Task: estimate the r2SCAN meta-GGA result for hexagonal Ga3Pd2Ca3Ge in No. 189.
Answer: field gradient Vzz (Ge) 2.57 ×10²¹ V/m², field gradient's asymmetry (Ge) 0.00, quadrupole coupling size (Ge) 12.2 MHz and highest NQR line (Ge) 2.03 MHz

Q: What does r2SCAN meta-GGA give for Fr3ZnH5 in I4/mcm?
A: The electron mass (in the ab plane) is 0.96 m_e and the electron mass (along c) is 0.55 m_e.

Task: estimate the r2SCAN meta-GGA result for FePt2Cu in Pmmm.
Answer: shear modulus 79.5 GPa, Young's modulus 213 GPa, Poisson ratio 0.34, density 15.5 g/cm³, hydrostatic bulk modulus 219 GPa and universal anisotropy index 1.1
As measured, FePt2Cu (tulameenite, P4/mmm) has a density of 15.62 g/cm³ (calculated from X-ray cell).

Q: What does r2SCAN meta-GGA give for tetragonal In3Pd4CaSr2 in No. 115?
A: The width of hyperbolic range is 0.00 eV and the mean interband ε2 from 800 to 2500 nm is 32.

Q: What does r2SCAN meta-GGA give for tetragonal W4V5Ti in No. 123?
A: The magnetisation is 0.18 T and the spin polarisation at Fermi level is -20 %.

Q: What does r2SCAN meta-GGA give for BaCu2In in P63/mmc?
A: The nearest neighbours (Cu–In) is 2.63 Å and the nearest neighbours (Ba–Cu) is 3.17 Å.

Task: estimate the HSE06 hybrid DFT result for KSr2PuCl8 in P2/m.
Answer: calculated least direct gap 3.70 eV

Q: What does HSE06 hybrid DFT give for rhombohedral BiCsSe2 in No. 166?
A: The calculated least direct gap is 2.07 eV, the calculated band gap with spin-orbit coupling is 1.13 eV and the calculated least direct gap with spin-orbit coupling is 1.46 eV.

Task: estimate the r2SCAN meta-GGA result for cubic InAuCuPd in No. 216.
Answer: colour CIELAB (L*) 80, colour CIELAB (a*) 12, colour CIELAB (b*) 20 and colour CIELAB (C*) 23

Q: What does r2SCAN meta-GGA give for tetragonal CuPt6Zr in No. 123 (remark: metallic, and in good metals electrons carry most of the heat)?
A: The bulk over shear modulus is 2.85, the longitudinal sound speed is 4.43 km/s, the transverse sound speed is 2.17 km/s, the mean sound speed is 2.43 km/s, the Debye temperature is 292 K and the minimum lattice thermal conductivity is 0.79 W/(m K).

Q: What does r2SCAN meta-GGA give for tetragonal SnPd3La2Ge4 in No. 115?
A: The mean Bader charge (La) is 1.57 e, the mean Bader charge (Pd) is -0.78 e, the mean Bader charge (Sn) is 0.13 e and the mean Bader charge (Ge) is -0.23 e.

Task: estimate the r2SCAN meta-GGA result for Sr2CaPd6PtB2 in R-3m.
Answer: mean Bader charge (Sr) 1.32 e, mean Bader charge (Ca) 1.41 e, mean Bader charge (Pd) -0.53 e, mean Bader charge (Pt) -1.11 e and mean Bader charge (B) 0.12 e

Task: estimate the HSE06 hybrid DFT result for RbEuZrF7 in Cmcm.
Answer: calculated band gap 2.50 eV

Q: What does r2SCAN+rVV10 give for orthorhombic Bi2MgCaBa in No. 36?
A: The bulk modulus is 34 GPa.

Task: estimate the r2SCAN meta-GGA result for monoclinic Sc6Sb3TeSe2 in No. 12.
Answer: volume 23.8 Å³/atom

Q: What does r2SCAN+U give for rhombohedral CeLi2NaI6 in No. 146?
A: The electron density of states mass is 31 m_e, the effective density of conduction states at 300 K is 4.3e+21 per cm³, the distance to the next conduction band of its spin is 0.00 eV, the distance to the conduction bottom of the other spin is 0.87 eV, the hole density of states mass is 22 m_e and the effective density of valence states at 300 K is 2.6e+21 per cm³.